Calculated properties

* AlGa<sub>2</sub>N<sub>3</sub> [P3m1], +1% biaxial strain in the (0001) plane: HSE06 lattice constant a 3.188 Å, length of lattice vector c 15.27 Å, calculated density 5.149 g/cm³, average nearest-neighbor distance ⟨d<sub>NN</sub>⟩ 1.924 Å, minimum distance from Al to its nearest neighbors 1.893 Å, first-shell Al bond distance (max.) 1.924 Å
* BiCu<sub>2</sub>YO<sub>2</sub>Se<sub>2</sub> [Cm]: GGA-PBEsol CBM effective mass 0.33 m_e
* P4SeO7 [P-1], at 8 GPa: PBEsol+D3 calculated direct band gap 2.692 eV
* ZnB2GeO6 [R-3]: r²SCAN average volume per atom 8.8 Å³ per atom